{"compound": "tetragonal VNb9O25", "space_group": "P4/n, #85", "method": "r2SCAN+rVV10", "net spin moment [Bohr magnetons per atom]": 0.00}
{"compound": "monoclinic MoV2O4", "space_group": "Cc, #9", "method": "r2SCAN+U", "enthalpy of formation [eV atom⁻¹]": -2.12}
{"compound": "monoclinic Ni3BiO6", "space_group": "C2, #5", "method": "r2SCAN+U+rVV10", "atomic volume [Å³/atom]": 11.4}
{"compound": "trigonal Sn2GeAs4", "space_group": "P3m1, #156", "method": "r2SCAN+rVV10", "calculated density [g/cm^3]": 5.53, "formation energy with respect to competing phases [meV atom⁻¹]": 127, "crystal binding energy relative to isolated atoms [eV atom⁻¹]": 3.27, "total DOS at the Fermi energy [per eV per atom]": 0.09}